Simulation summary

Crystal & Symmetry & Theory & Formation energy [eV/atom] \\
\hline
LaScZn & P4/nmm, No. 129 & DFT-r2SCAN & -0.2 \\
Y5GaAl4 & P4/mmm & DFT-r2SCAN & -0.5 \\
Ba₂UN₃ & Cmme, No. 67 & DFT-r2SCAN & -1.2 \\
Tl2NpBr2Cl4 & C2/m & r2SCAN+rVV10 & -1.7 \\